Relaxed structures from a DFT study of the reaction CH3* + H* → CH4(g) (recombinative desorption) at two bonded surface atoms (B-CH3 and N-H) on otherwise clean GaN(10-10)

They can include metastable forms and reference structures, such as a clean host or a free molecule. Learned potentials proposed many of the starting structures, and made any amorphous part.

A slab (BCGa47H20N48), relaxed in r2SCAN+rVV10 with the first 48 atoms held:
117
Lattice="12.7076 0 0 0 10.3482 0 0 0 25" pbc="T T F"
H 0 4.658 6
H 3.177 4.658 6
H 6.354 4.658 6
H 9.531 4.658 6
H 0 9.832 6
H 3.177 9.832 6
H 6.354 9.832 6
H 9.531 9.832 6
H 0 2.281 6.529
H 3.177 2.281 6.529
H 6.354 2.281 6.529
H 9.531 2.281 6.529
H 0 7.455 6.529
H 3.177 7.455 6.529
H 6.354 7.455 6.529
H 9.531 7.455 6.529
Ga 0 0 7.483
Ga 3.177 0 7.483
Ga 6.354 0 7.483
Ga 9.531 0 7.483
N 0 1.949 7.483
N 3.177 1.949 7.483
N 6.354 1.949 7.483
N 9.531 1.949 7.483
Ga 0 5.174 7.483
Ga 3.177 5.174 7.483
Ga 6.354 5.174 7.483
Ga 9.531 5.174 7.483
N 0 7.123 7.483
N 3.177 7.123 7.483
N 6.354 7.123 7.483
N 9.531 7.123 7.483
Ga 1.589 2.587 8.4
Ga 4.765 2.587 8.4
Ga 7.942 2.587 8.4
Ga 11.119 2.587 8.4
N 1.589 4.536 8.4
N 4.765 4.536 8.4
N 7.942 4.536 8.4
N 11.119 4.536 8.4
Ga 1.589 7.761 8.4
Ga 4.765 7.761 8.4
Ga 7.942 7.761 8.4
Ga 11.119 7.761 8.4
N 1.589 9.71 8.4
N 4.765 9.71 8.4
N 7.942 9.71 8.4
N 11.119 9.71 8.4
N 1.607 1.929 10.234
N 4.765 1.912 10.19
N 7.923 1.929 10.235
N 11.119 1.929 10.233
Ga 1.584 5.131 10.238
Ga 4.765 5.146 10.221
Ga 7.947 5.131 10.238
N 1.591 7.098 10.223
N 4.765 7.106 10.222
N 7.939 7.098 10.224
N 11.119 7.095 10.225
Ga 1.593 10.312 10.249
Ga 4.765 10.306 10.241
Ga 7.938 10.312 10.249
Ga 11.119 10.309 10.247
Ga 11.119 5.128 10.253
Ga 0.015 2.586 11.119
Ga 3.225 2.569 11.132
Ga 6.306 2.569 11.132
Ga 9.516 2.586 11.119
N 3.187 4.513 11.126
N 6.344 4.513 11.126
Ga 0.001 7.758 11.113
Ga 3.177 7.77 11.107
Ga 6.354 7.77 11.108
Ga 9.53 7.758 11.113
N 0.005 4.523 11.171
N 9.525 4.524 11.171
N 0.002 9.694 11.16
N 3.182 9.705 11.173
N 6.349 9.705 11.173
N 9.529 9.694 11.16
N 0.046 1.908 13.014
N 9.484 1.909 13.014
N 3.397 1.989 13.016
N 6.133 1.989 13.016
Ga 3.158 5.069 12.994
Ga 6.373 5.069 12.994
N 3.186 7.022 12.998
N 6.345 7.022 12.997
N 0.012 7.073 13.012
N 9.519 7.073 13.012
Ga 3.226 0.018 13.1
Ga 6.305 0.018 13.1
Ga 0.014 5.113 13.103
Ga 9.517 5.113 13.103
Ga 0.011 10.308 13.081
Ga 9.52 10.308 13.081
Ga 1.703 2.684 13.637
Ga 7.828 2.685 13.637
Ga 11.119 2.703 13.636
Ga 1.613 7.905 13.625
Ga 4.765 7.873 13.596
Ga 7.918 7.906 13.625
Ga 11.119 7.896 13.634
N 4.765 4.219 13.715
B 4.765 2.574 13.751
N 1.617 4.485 13.888
N 7.914 4.485 13.888
N 11.119 4.498 13.886
N 4.765 9.636 13.885
N 1.619 9.703 13.859
N 7.911 9.704 13.859
N 11.119 9.691 13.875
H 4.765 4.455 14.707
C 4.765 2.172 15.307
H 4.766 1.093 15.474
H 3.886 2.583 15.823
H 5.643 2.585 15.824

A slab (BGa47H16N48), relaxed in r2SCAN+rVV10 with the first 48 atoms held:
112
Lattice="12.7076 0 0 0 10.3482 0 0 0 25" pbc="T T F"
H 0 4.658 6
H 3.177 4.658 6
H 6.354 4.658 6
H 9.531 4.658 6
H 0 9.832 6
H 3.177 9.832 6
H 6.354 9.832 6
H 9.531 9.832 6
H 0 2.281 6.529
H 3.177 2.281 6.529
H 6.354 2.281 6.529
H 9.531 2.281 6.529
H 0 7.455 6.529
H 3.177 7.455 6.529
H 6.354 7.455 6.529
H 9.531 7.455 6.529
Ga 0 0 7.483
Ga 3.177 0 7.483
Ga 6.354 0 7.483
Ga 9.531 0 7.483
N 0 1.949 7.483
N 3.177 1.949 7.483
N 6.354 1.949 7.483
N 9.531 1.949 7.483
Ga 0 5.174 7.483
Ga 3.177 5.174 7.483
Ga 6.354 5.174 7.483
Ga 9.531 5.174 7.483
N 0 7.123 7.483
N 3.177 7.123 7.483
N 6.354 7.123 7.483
N 9.531 7.123 7.483
Ga 1.589 2.587 8.4
Ga 4.765 2.587 8.4
Ga 7.942 2.587 8.4
Ga 11.119 2.587 8.4
N 1.589 4.536 8.4
N 4.765 4.536 8.4
N 7.942 4.536 8.4
N 11.119 4.536 8.4
Ga 1.589 7.761 8.4
Ga 4.765 7.761 8.4
Ga 7.942 7.761 8.4
Ga 11.119 7.761 8.4
N 1.589 9.71 8.4
N 4.765 9.71 8.4
N 7.942 9.71 8.4
N 11.119 9.71 8.4
N 1.602 1.921 10.234
N 4.765 1.912 10.194
N 7.928 1.921 10.234
N 11.119 1.928 10.234
Ga 1.581 5.137 10.238
Ga 4.765 5.14 10.231
Ga 7.95 5.137 10.238
N 1.591 7.102 10.225
N 4.765 7.102 10.222
N 7.94 7.102 10.225
N 11.119 7.095 10.225
Ga 4.765 10.301 10.242
Ga 11.119 10.308 10.247
Ga 11.119 5.128 10.252
Ga 1.596 10.302 10.252
Ga 7.935 10.302 10.252
Ga 0.013 2.588 11.12
Ga 3.208 2.591 11.096
Ga 6.323 2.591 11.096
Ga 9.518 2.587 11.12
N 3.17 4.522 11.12
N 6.361 4.522 11.12
Ga 0 7.757 11.115
Ga 3.181 7.756 11.119
Ga 6.35 7.756 11.119
Ga 9.53 7.757 11.115
N 0.003 4.523 11.168
N 9.528 4.523 11.168
N 0.001 9.693 11.16
N 3.186 9.698 11.179
N 6.345 9.698 11.179
N 9.53 9.693 11.16
N 0.055 1.906 13.014
N 9.475 1.906 13.014
N 3.425 1.977 13.021
N 6.106 1.977 13.021
Ga 3.196 5.047 13.044
Ga 6.334 5.047 13.044
N 3.196 7.012 13.012
N 6.334 7.012 13.012
N 0.013 7.074 13.014
N 9.518 7.074 13.014
Ga 3.239 0.001 13.105
Ga 6.292 0.001 13.105
Ga 0.015 5.112 13.099
Ga 9.516 5.112 13.099
Ga 0.013 10.304 13.079
Ga 9.518 10.304 13.079
B 4.765 2.722 13.336
Ga 1.71 2.695 13.634
Ga 7.821 2.695 13.634
Ga 11.119 2.699 13.638
N 4.765 4.109 13.578
Ga 1.619 7.897 13.629
Ga 4.765 7.873 13.631
Ga 7.912 7.897 13.629
Ga 11.119 7.895 13.637
N 1.614 4.486 13.885
N 7.917 4.486 13.885
N 11.119 4.494 13.878
N 4.765 9.643 13.929
N 1.624 9.701 13.851
N 7.907 9.701 13.851
N 11.119 9.692 13.872
